HSE06 hybrid DFT run on F6MoSr (P312, trigonal) finished: cell volume per atom = 17.3 Å³ per atom
DFT (PBEsol) run on AlIn4P5 (Imm2, orthorhombic) finished: E_form = -0.28 eV atom⁻¹
r2SCAN meta-GGA run on CdHgSe5Zn3 (R3m, rhombohedral) finished: crystallographic density D_x = 5.957 g/cc, mean distance to the closest neighbouring atom = 2.493 angstrom, unit-cell edge length a = 4.127 angstrom, c-axis lattice parameter = 51.24 angstrom, average of the 4 shortest interatomic distances from the Se site = 2.543 angstrom
DFT (PBEsol) run on AlNY3 (Pm-3m, cubic) (remark: without LO-TO splitting) finished: highest-frequency Γ mode without LO–TO splitting = 434 cm⁻¹
r2SCAN meta-GGA run on Cl6Rb2Se (Fm-3m, cubic) (remark: without LO-TO splitting) finished: highest-frequency Γ mode without LO–TO splitting = 285 cm⁻¹
DFT-LDA run on ClH2I3Y2 (P3m1, trigonal) finished: bulk modulus = 31 GPa
r2SCAN meta-GGA run on Ag2S3Si (Cc, monoclinic), -3% uniaxial strain along [010], other dimensions held finished: ΔE vs. the undeformed cell = 6.241 meV per atom, tension-positive uniaxial stress = -3.169 GPa
DFT (PBEsol) run on BaO8TiV2 (C2/m, monoclinic) finished: hole effective mass (harmonic mean over directions) = 2.194 m_0, modulus of rigidity (Hill average) = 28.81 GPa, Young's modulus (Voigt–Reuss–Hill average) = 73.31 GPa, Voigt-Reuss-Hill Poisson ratio ν_VRH = 0.273, longitudinal wave velocity of the polycrystalline aggregate = 4.940 km/s
PET-OMat-S (machine-learned potential) run on CaLaPd2As2 (P-3m1), +3.6% uniaxial strain along [11-20], other dimensions held (remark: without LO-TO splitting) finished: highest-frequency Γ mode without LO–TO splitting = 188 cm⁻¹
PET-OMat-S (machine-learned potential) run on Mg4HfSnO8 (F-43m) finished: cell volume per atom = 11.7 Å³ per atom
DFT (PBEsol) run on AlB3N4 (P-4m2, tetragonal), at 6 GPa (remark: without LO-TO splitting) finished: highest-frequency Γ mode without LO–TO splitting = 1179 cm⁻¹
MACE-MPA-0 (machine-learned potential) run on chalcopyrite CuGaTe2, +1.5% uniaxial strain along [001], other dimensions held finished: ΔE vs. the undeformed cell = 1.346 meV per atom, tension-positive uniaxial stress = 1.005 GPa